| Formula | Symmetry | Case | Theory | Remark | Result |
|---|---|---|---|---|---|
| cobalt(III) chloride | P-31m | 2D form, 3-layer stack | HISS | - | ionization potential (IP) 8.86 eV |
| Heusler Rh2CuSn | Fm-3m | (110) surface, 8.7 Å film | v2-sregTM | - | E_vac − E_F 4.76 eV |
| cesium platinum selenide (Cs2Pt3Se4) | Fmmm | P dopant on a Se site (PSe), 1 out of 16 | DD-RSH-CAM | doubtful | calculated largest gap near E_F 1.395 eV |
| silver tricyanomethanide | Ima2 | B dopant on a N site (BN) (site 2 of 2), dopant: B, 16.7% | HSE06+D3(BJ) | - | calculated E_LUMO − E_HOMO 2.143 eV |
| gadolinium molybdenum oxide (Gd6MoO12) | R-3 | - | PBEsol | - | lattice parameter along the a axis 9.811 Å; unit-cell parameter c 9.412 Å |
| ordered In0.5Al0.5As0.5Sb0.5 | Cm | neutral antisite As on the In sublattice (AsIn) (next to 4 Sb), supercell of 32 atoms | r2SCAN | - | mean outward relaxation of the nearest neighbours around the defect -0.006 Å; maximum atomic displacement in the host lattice 0.052 Å |
| ScGe2TaO8 | I-4 | neutral missing O atom (VO) (site 2 of 2), 24-atom supercell, elemental reference states | LDA | doubtful: it includes the strain energy of another functional's geometry | ΔE_f 4.14 eV |
| La6Ag5Al | - | (010) film, about 8 Å thick ({110} on the underlying cubic axes), with Au for the outermost Ag | PBEsol+D3(BJ) | - | DOS within ~0.2 eV of E_F 0.931 states/eV per atom |
| Pt4Ni5 | I4/mmm | (100) surface, 11.7 Å film | EAM (force field) | - | γ_surf 2.54 J/m2 |
| Ti2GaC MAX phase | P63/mmc | Cu dopant on a Ti site (CuTi), 1 out of 16 | r2SCAN+SOC | - | DOS within ~0.4 eV of E_F 0.488 states/eV per atom |
| zirconium tin sulfide (ZrSn4S10) | C2/m | 2D form, 1L | LDA | - | ionization potential (IP) 6.68 eV |
| intermetallic BaAuZn2Ga | I4mm | Eu dopant on a Ba site (EuBa), 1 out of 5 | MACE-MPA-0 (machine-learned potential) | - | substitutional energy -0.06 eV |